First-principles data

| compound | symmetry | system | theory | remark | ω_max(Γ) [cm-1] |
|---|---|---|---|---|---|
| monoclinic CdMgZnSSe₂ | Cc, no. 9 | - | GGA-PBEsol | without LO-TO splitting | 338 |
| rhombohedral InAl₄P₄As | R3m, no. 160 | - | PET-OMat-S (machine-learned potential) | without LO-TO splitting | 455 |
| LaTeCl | P4/nmm | - | PET-OMAD-S (machine-learned potential) | without LO-TO splitting | 212 |
| C15 NbCo₂ | Fd-3m, no. 227 | +1% uniaxial strain along [111] | SevenNet-0 (machine-learned potential) | without LO-TO splitting | 297 |
| rhombohedral LuAuSSe | R-3m, no. 166 | - | GGA-PBEsol | without LO-TO splitting | 292 |
| hexagonal FePb | P6/mmm, no. 191 | - | MACE-MPA-0 (machine-learned potential) | without LO-TO splitting | 180 |
| TiPtS2Se2 | P3m1 | - | rVV10 | without LO-TO splitting | 311 |
| monoclinic SrN₂ | C2/c, no. 15 | - | r²SCAN | without LO-TO splitting | 1594 |